PBEsol ΔSCF on r²SCAN geometries gives Si-site Ti in β-Si3N4 (charge 0, atom: N with 3 Si at 1.75 Å, 3.0 Å from the defect) (remark: such values missed their lab check) a ΔE_B(N 1s) relative to the same site in the perfect lattice of 0.15 eV and a N 1s core-level shift with respect to the site-averaged pristine bulk value of 0.24 eV.

harmonic transition-state theory on rev-vdW-DF2 gives the reaction W(cyclo[CCHCHCHCH])(Cp)* → W(Cp)* + cyclo[CCHCHCHCH]* on W(110) (remark: this method missed its lab check on barriers) a log10 of the forward rate coefficient in s⁻¹ at 200 °C of 3.0, a log10 of the forward rate coefficient in s⁻¹ at 300 °C of 4.7, a log10 of the forward rate coefficient in s⁻¹ at 400 °C of 6.0 and a log10 of the reverse rate coefficient in s⁻¹ per surface site at 300 °C, for unit coverages of the reacting species of 9.6.

r²SCAN+rVV10//rev-vdW-DF2 predicts that splitting of CNC(CH2)NC* into co-products CH2CNC* and CN* on the (0001) face of cobalt (remark: the same calculation in rev-vdW-DF2 missed its lab check) has an energy barrier for the surface reaction from the adsorbed initial state of 1.30 eV.

HSE predicts that interstitial Au in wurtzite GaN in P63mc (in its lowest form at each charge) (remark: not checked against measurements) has a lowest diagonal component of the elastic dipole tensor in its principal axes, for charge state +2 and a Fermi level at the valence band edge (positive if it swells the crystal) of 27.6 eV, an intermediate principal component of the defect elastic dipole in charge state +2, Fermi energy at the valence-band maximum, positive for a defect that expands the host of 28.5 eV and a maximum principal elastic dipole, charge +2, E_F − E_VBM = 0 (positive for expansion) of 37.0 eV.

transition-state theory on optB88-vdW//r²SCAN+rVV10 predicts that tetrakis(dimethylamido)hafnium adsorbed on a full inhibitor layer of butanethiol (bound by BuSH + OH* → C4H9S* + H2O; 3.1 per nm²) on amorphous Ta2O5 surface bearing 4.7 OH groups per nm² (lateral cell area 1.27 nm², under 10 Pa of gas) (remark: not checked against measurements; one patch of a glass that a learned potential made; the slab has a lower form; with estimated vibrations) has a common logarithm of the fraction of sites occupied by the intact molecule at equilibrium at 250 °C, disregarding reactions of -6.2.

r²SCAN+rVV10 predicts that the band of the Hf-F stretch of F bonded to two Hf (mixed with the skeletal bend at Hf bonded to four F and three O; 2 modes per cell) on amorphous HfO2 with a surface F coverage of 6.7 nm⁻² (simulation cell of 1.2 nm²) (remark: such values missed their lab check in r2SCAN+rVV10; one small patch, and a learned potential made the glass; less sure, as it couples to atoms that were held) has a harmonic vibrational frequency (intensity-weighted average) of 463 1/cm.

rev-vdW-DF2 gives substitutional Br at a site 5.4 Å below the Cu(100) surface a signed vertical distance of Br above the clean slab's top atoms of -5.26 Å, an off-site relaxation distance of bromine of 0.09 Å, a Br–Cu NN distance of 2.61 Å, a partial charge on Br from Bader analysis of -0.38 e and a largest host-lattice atomic displacement u_max of 0.22 Å.

r²SCAN predicts that H trapped at a vacancy in Pt in Fm-3m, cubic (H in 3-fold Pt coordination) (remark: run without spin, though r2SCAN would give the crystal moments) has a q_Bader(H) of 0.02 e and a V_Bader(H) of 3.3 Å³.

HSE06 on r²SCAN geometries predicts that a Zn atom (neighbours O at 1.92, 2.01, 2.03 and 2.25 Å; H at 1.60 Å; nearest metal Zn at 2.81 Å; 1.6 Å from the defect) at interstitial H (charge 0; as H on metal; nearest metals Zn at 1.6 Å, Ga at 2.5 Å, Zn at 2.8 Å, Ga at 3.0 Å and In at 3.2 Å) in amorphous In-Ga-Zn oxide (In:Ga:Zn = 1:3:2) (remark: a learned potential made the glass; the structure isn't a minimum in HSE06; this form is never the stable one in HSE06) has a s-channel spin population in the atom's projector augmented-wave sphere of 0.007 electrons, a p-projected spin density integrated over the atomic PAW sphere of 0.016 electrons and a net spin of d character in the atom's projector augmented-wave sphere of 0.108 electrons.

r²SCAN predicts that Ni on Re's site at the I2 stacking fault on (0001) in Re in P63/mmc has a net atomic charge of Ni from Bader analysis, site nearest the fault plane of -0.16 e, a shortest interatomic distance from Ni at the site adjacent to the fault plane (closest site) of 2.699 Å, a Q_Bader(Ni), far from the fault of -0.19 e, a Ni nearest-neighbour distance far from the fault plane of 2.694 Å and a defect relaxation volume away from the fault, in the bulk-like region of -3.7 Å³.

PBE0-D3(BJ)//ωB97X-D3(BJ) predicts that the gas-phase ion-pair formation e⁻ + SiEtCl3 → SiEtCl2⁺ + Cl⁻ + e⁻ (remark: not checked against measurements) has a 0 K thermochemical threshold energy of 8.38 eV.

r²SCAN+rVV10 predicts that dicobalt hexacarbonyl tert-butylacetylene adsorbed on α-cristobalite SiO2(101) with 4.9 Si-CH3 per nm² (intact molecule, surface coverage 0.61 nm^-2) has a substrate deformation energy E_def,sub of 0.01 eV, an energy cost of distorting the adsorbate from its free geometry to its adsorbed geometry of 0.02 eV, an interaction energy of the deformed adsorbate and surface of -0.58 eV and a nonlocal dispersion contribution to the adsorption energy of -0.45 eV.